Simulation summary

At the r2SCAN molecular dynamics level, one impact of a neutral 25 eV Ar atom on aminated monoclinic HfO₂ (001) carrying 3.8 μ-NH₂ per nm² plus 3.8 μ-OH per nm² (along the surface normal, aiming point 0.1 Å from the uppermost Hf atom, trajectory missing H 1.2 Å above the top by 1.90 Å and N 0.4 Å above the top by 1.82 Å, 0 K slab) (remark: not checked against measurements; one trajectory, not a mean) shows a reflected Ar kinetic energy of 12.45 eV, a scattered Ar energy normalized to its incident energy of 49.8 %, an exit angle of the scattered Ar from the surface normal of 39 deg and an angle between the incoming and outgoing velocity vectors of the reflected argon of 141 deg.